First-principles data

Within CHGNet 0.3.0 (machine-learned potential), GaNaO4Zn2 (space group I-42m, #121) (+1% biaxial strain in the (110) plane) is found to have a cell volume per atom of 13 Å³ per atom.